Computed values

With r²SCAN+rVV10, we obtain for the band of the bend of GeH bonded to Ge and two Si (the lower in wavenumber of 2 such; one mode per cell) at the reacting site after the step H2O(g) → OH* + H* (at the two atoms of one dimer (bare Ge and bare Ge)) on Si(001)-2×1 with all other surface sites capped by H (supercell cross-section 2.4 nm²) (remark: not checked against measurements; this method's intensities are noisy on Si and Ge, and weak ones by twofold or more; the product may have lower forms) a per-cell infrared absorption intensity for light polarized normal to the surface of 0.8 km/mol.